Nb<sub>2</sub>AuC (P6<sub>3</sub>/mmc) was studied in r²SCAN+rVV10, where its density equals 11.04 g/cm³, its energy above competing phases equals 1 meV/atom, its cohesive energy equals 6.75 eV/atom and its states at Fermi level equals 0.50 per eV per atom. RaN<sub>6</sub> (P-1) was studied in DFT-r2SCAN, where its density equals 4.59 g/cm³, its cohesive energy equals 4.49 eV/atom and its states at Fermi level equals 0.429 per eV per atom. Within DFT-PBE, LiTaSiO<sub>5</sub> (Cc) is found to have a density of 4.98 g/cm³, an energy above competing phases of 11 meV/atom and a cohesive energy of 6.48 eV/atom. KCuAu<sub>2</sub>S<sub>2</sub> (C2/c) was studied in DFT-r2SCAN, where its density equals 6.09 g/cm³ and its cohesive energy equals 3.45 eV/atom. Within DFT-PBEsol, Li<sub>3</sub>Sb<sub>5</sub>O<sub>13</sub> (R3) is found to have a density of 5.08 g/cm³. EuVO<sub>3</sub> (Pm-3m) was studied in DFT-PBE, where its density equals 7.29 g/cm³, its energy above competing phases equals 7 meV/atom, its cohesive energy equals 6.10 eV/atom and its states at Fermi level equals 0.93 per eV per atom. Within r²SCAN+rVV10, W<sub>2</sub>Te<sub>3</sub>Se (P-1) is found to have a density of 9.05 g/cm³, an energy above competing phases of 12 meV/atom, a cohesive energy of 4.73 eV/atom and a states at Fermi level of 0.17 per eV per atom. UTi<sub>2</sub>H<sub>6</sub> (R3) was studied in DFT-r2SCAN, where its density equals 7.33 g/cm³, its energy above competing phases equals 49 meV/atom, its cohesive energy equals 3.66 eV/atom and its states at Fermi level equals 0.36 per eV per atom. Within DFT-PBE, Mg₂MnH₇ (#15) is found to have a density of 2.49 g/cm³, an energy above competing phases of -6 meV/atom and a cohesive energy of 2.47 eV/atom. Within r²SCAN+rVV10, Rb<sub>2</sub>PtBr<sub>5</sub> (P4/mmm) is found to have a density of 4.63 g/cm³, an energy above competing phases of 42 meV/atom, a cohesive energy of 3.11 eV/atom and a states at Fermi level of 0.05 per eV per atom. CoO(OH) (Pmn2<sub>1</sub>) was studied in DFT-r2SCAN, where its density equals 5.60 g/cm³ and its cohesive energy equals 4.42 eV/atom. Experiment gives CoO(OH) (NaHF2 type, R-3m) a density of 4.92 g/cm³ (X-ray density, X-ray powder diffraction). β′-TaRu was studied in DFT-r2SCAN, where its density equals 14.89 g/cm³, its cohesive energy equals 7.48 eV/atom and its states at Fermi level equals 0.92 per eV per atom. Experimentally, it has a density of 14.83 g/cm³ (L1_0). Fe<sub>8</sub>Si<sub>3</sub>O<sub>16</sub> (Cm) was studied in r²SCAN+U, where its density equals 4.70 g/cm³ and its energy above competing phases equals 40 meV/atom. Within DFT-r2SCAN, TbAuIn (P6<sub>3</sub>/mmc) (spin-paired calculation) is found to have a density of 11.35 g/cm³ and a states at Fermi level of 0.504 per eV per atom. Within r²SCAN+rVV10, CuPd<sub>2</sub>Br<sub>2</sub>Cl<sub>4</sub> (P-1) is found to have a density of 4.38 g/cm³, an energy above competing phases of 29 meV/atom and a cohesive energy of 2.97 eV/atom. Within r²SCAN+rVV10, TlScZr<sub>2</sub>S<sub>6</sub> (P6<sub>3</sub>/mcm) is found to have a density of 3.82 g/cm³, an energy above competing phases of 15 meV/atom and a cohesive energy of 5.41 eV/atom. Within r²SCAN+rVV10, CuSO4·H2O (P-1) is found to have a density of 3.42 g/cm³, an energy above competing phases of -15 meV/atom and a cohesive energy of 4.13 eV/atom. La<sub>3</sub>Yb<sub>2</sub>Sb<sub>3</sub>As (P6<sub>3</sub>/mcm) was studied in DFT-r2SCAN, where its density equals 7.34 g/cm³, its cohesive energy equals 4.30 eV/atom and its states at Fermi level equals 0.656 per eV per atom. Within r²SCAN+rVV10, K<sub>4</sub>PdP<sub>2</sub>I<sub>2</sub> (Cmcm) is found to have a density of 3.31 g/cm³, an energy above competing phases of 55 meV/atom and a cohesive energy of 3.06 eV/atom. HoCu4Pb (F-43m) was studied in DFT-r2SCAN, where its density equals 10.75 g/cm³, its energy above competing phases equals 123 meV/atom and its states at Fermi level equals 0.45 per eV per atom. Within DFT-r2SCAN, Co<sub>3</sub>Fe<sub>2</sub>TiO<sub>8</sub> (R-3m) is found to have a density of 5.29 g/cm³, an energy above competing phases of 0 meV/atom and a cohesive energy of 5.46 eV/atom. Ba<sub>2</sub>GaTaO<sub>6</sub> (R-3m) was studied in DFT-r2SCAN, where its density equals 7.43 g/cm³ and its cohesive energy equals 6.16 eV/atom. CuPS (Imm2) was studied in DFT-r2SCAN, where its density equals 4.08 g/cm³ and its cohesive energy equals 3.68 eV/atom. Within DFT-PBE, GeS<sub>4</sub> (I-4) (spin-paired calculation) is found to have a density of 2.13 g/cm³ and a cohesive energy of 3.27 eV/atom.